Computed values

* ordered Mg₀.₂₅Zn₀.₇₅O [P3m1], gallium on the zinc site (Ga_Zn) (site 2 of 3), doped at 1 in 12, biaxially strained by -2% in the (0001) plane: GGA-PBEsol unit-cell edge length a 3.186 angstrom, lattice parameter c 10.63 angstrom, doped-site bond distance d_avg, averaged over the 4 nearest neighbours 1.887 angstrom, volume change per atom 0.566 %
* β-Y₂Si₂O₇ [C2/m], gallium on the silicon site (Ga_Si), x_Ga = 25%: r²SCAN unit-cell edge length a 6.863 angstrom, b 9.152 angstrom, lattice parameter c 4.841 angstrom, doped-site bond distance d_avg, averaged over the 4 nearest neighbours 1.815 angstrom, volume change per atom 3.482 %